DFT results

## inverse spinel Zn2SnO4 (space group Imma, orthorhombic), absolute temperature 300 K
r2SCAN results
cubic-to-harmonic force ratio in percent at classical thermal displacements: 16
percent of heat-carrying phonon scattering due to four-phonon processes: 7
percentage of lattice thermal conductivity from wave-like tunnelling: 3

## Gd(SeO3)Cl (space group Pnma, orthorhombic), absolute temperature 300 K
r2SCAN results
cubic-to-harmonic force ratio in percent at classical thermal displacements: 16
percent of heat-carrying phonon scattering due to four-phonon processes: 26
percentage of lattice thermal conductivity from wave-like tunnelling: 14

## ScSe2 (space group C2/m, monoclinic), absolute temperature 300 K
r2SCAN results
cubic-to-harmonic force ratio in percent at classical thermal displacements: 18
percent of heat-carrying phonon scattering due to four-phonon processes: 4
percentage of lattice thermal conductivity from wave-like tunnelling: 3

## Cs2HfGe3O9 (space group P63/m, hexagonal), absolute temperature 300 K
r2SCAN results
cubic-to-harmonic force ratio in percent at classical thermal displacements: 16
percent of heat-carrying phonon scattering due to four-phonon processes: 22
percentage of lattice thermal conductivity from wave-like tunnelling: 29